* orthorhombic CrVO4 (space group Cmcm): the spin-polarised Bethe-Salpeter equation (on G0W0's levels from HSE06) lowest crystal-field (d-d) exciton energy calculated with the BSE 1.96 eV
* juangodoyite Na2Cu(CO3)2 (space group P21/c): the spin-polarised Bethe-Salpeter equation (on G0W0's levels from HSE06) lowest crystal-field (d-d) exciton energy calculated with the BSE 1.42 eV
* PdV2O6 (space group P42/mnm): the spin-polarised Bethe-Salpeter equation (on G0W0's levels from HSE06) lowest crystal-field (d-d) exciton energy calculated with the BSE 0.79 eV